Calculated properties

compound & system & functional & calculated energy gap (at the transition state) [eV] \\
\hline
Al$_{0.75}$Sc$_{0.25}$N (wurtzite), La content 8.33% of cation sites & (0001) film, -2% biaxial strain, one Al$_{32}$Sc$_{12}$La$_{4}$N$_{48}$ SQS, lowest-barrier unconstrained switching path found, 48 f.u. & HSE06 on r²SCAN+rVV10 geometries & 3.74 \\